First-principles data

Ir1 P1 Si1 in #31 by PET-OMAD-S (machine-learned potential) -> cell volume per atom 15 A^3/atom
Ag1 Au1 Ti2 in #10, superlattice, 2/2 stacking by HISS (remark: doubtful) -> cell volume per atom 17 A^3/atom
Al1 Ga1 S2 Te1 in #44, superlattice, 1/1 stacking by DFT (LDA) -> cell volume per atom 24 A^3/atom
Ge1 Nb2 Si1 Ta1 in #65, superlattice, 2/2 stacking by DFT (r2SCAN) -> cell volume per atom 16 A^3/atom
Na1 Po1 S1 Se1 in #13, superlattice, 2/2 stacking by PET-MAD-S 1.6 (machine-learned potential) -> cell volume per atom 25 A^3/atom
Pb1 Sn1 Te2 in #187, superlattice, 2/2 stacking by DFT-PBEsol -> cell volume per atom 33 A^3/atom
As1 Cs2 P1 Zn2 in #187, superlattice, 1/1 stacking by SCAN+rVV10 -> cell volume per atom 29 A^3/atom
Ge1 O6 Si1 Sr2 in #123, superlattice, 1/1 stacking by DFT (LDA) -> cell volume per atom 10 A^3/atom